Simulation summary

Compound & Case & Functional & Remark & Result \\
\hline
complexation equilibrium [Cu(H$_{2}$O)$_{4}$]⁺ + C$_{6}$H$_{8}$N$_{3}$O$_{2}$⁻ ⇄ [Cu(C$_{6}$H$_{8}$N$_{3}$O$_{2}$)(H$_{2}$O)] + 3 H$_{2}$O in water & ligand, in any protonation state: L-histidinate & ωB97M-V/SMD//B3LYP-D4 with 12 explicit outer waters & this method missed its lab check; the method's mean absolute error on like measurements is 2.5 log units & decadic logarithm of the complexation constant at 25 °C 9.7; standard Gibbs free energy of reaction at 25 °C -55.3 kJ/mol \\
gaseous GaF3(PMe3) & name: trifluoro(trimethylphosphine)gallium & binary-encounter-Bethe (BEB) theory on G0W0 levels//ωB97X-D3(BJ) & not checked against measurements & electron-impact total ionization cross section (TICS) at 100 eV 18.1 Å²; electron-impact total ionization cross section (TICS) at 200 eV 15.4 Å²; electron-impact total ionization cross section (TICS) at 500 eV 9.73 Å²; electron-impact total ionization cross section (TICS) at 1000 eV 6.12 Å² \\